DFT results

Within r2SCAN, the (112) facet of tetragonal LiTa3Os4 [No. 123] is found to have a surface energy per unit area of 3.1 J/m². Within r2SCAN, the (10-16) facet of trigonal Zr3Nb8C7 [No. 164] is found to have a surface energy per unit area of 2.2 J/m². Within r2SCAN, the (10-12) facet of trigonal CrFe2 [No. 164] is found to have a surface energy per unit area of 2.4 J/m². The (001) facet of triclinic KTlIn2Ta3WO12 [No. 2] was studied in r2SCAN, where its surface energy per unit area equals 0.9 J/m². The (103) surface of Ba2O [P4/nmm] was studied in r²SCAN+rVV10, where its surface energy per unit area equals 0.4 J/m². The (010) facet of orthorhombic ZrSb3 [No. 26] was studied in r²SCAN+D4, where its surface energy per unit area equals 0.3 J/m². The (10-14) surface of W5N8 [P63/mmc] was studied in r2SCAN, where its surface energy per unit area equals 1.5 J/m². The (102) surface of Ru2Nb3O10 [P42/mnm] was studied in r2SCAN, where its surface energy per unit area equals 1.4 J/m². Within r2SCAN, the (011) facet of triclinic Ag4AuRu3(SO4)8 [No. 2] (remark: perhaps lowered by a distortion) is found to have a surface energy per unit area of 0.4 J/m². The (01-12) facet of rhombohedral Sc3WRu4 [No. 166] was studied in r2SCAN, where its surface energy per unit area equals 2.5 J/m². Within r²SCAN+rVV10, the (203) facet of tetragonal indium(I) chloride [No. 129] is found to have a surface energy per unit area of 0.2 J/m². Within r2SCAN, the (20-21) facet of hexagonal BeAl2C2 [No. 194] (remark: may be polar) is found to have a surface energy per unit area of 1.8 J/m². The (011) surface of AgTiO2F [Ima2] was studied in r2SCAN, where its surface energy per unit area equals 0.8 J/m². The (11-1) surface of Zn7Ge(SH)12Cl4 [C2] was studied in r2SCAN, where its surface energy per unit area equals 0.3 J/m². Within r2SCAN, the (100) facet of tetragonal SrAcAlTiO6 [No. 131] is found to have a surface energy per unit area of 1.7 J/m². The (001) facet of tetragonal CaCu2GeS4 [No. 121] was studied in r2SCAN (remark: may be polar), where its surface energy per unit area equals 1.0 J/m².